MnRu3Al4 in I4/mmm; DFT-r2SCAN; volume: 13 Å³ per atom
Th$_{7}$Pb in Fm$\bar{3}$m; DFT-r2SCAN; reflectance (450 nm): 72 %; reflectance (550 nm): 73 %; reflectance (633 nm): 73 %; reflectance (650 nm): 74 %
V2WMo in F-43m; DFT-r2SCAN; interband ε2 (0.5 eV): 50; interband ε2 (0.75 eV): 33; interband ε2 (1 eV): 28; interband ε2 (1.25 eV): 29; interband ε2 (1.5 eV): 29; interband ε2 (2 eV): 27
Sr$_{3}$CeTh$_{2}$As$_{6}$ in C2/m; r²SCAN+rVV10; electrons per atom (filled shells, Ce 5d): 2.2; electrons per atom (filled shells, Ce 4f): 1.0; band centre from the valence band top (filled shells, Ce 4f): -0.54 eV; electrons per atom (filled shells, Th 6d): 2.5; electrons per atom (filled shells, Th 5f): 0.5; band centre from the valence band top (filled shells, Th 5f): -0.82 eV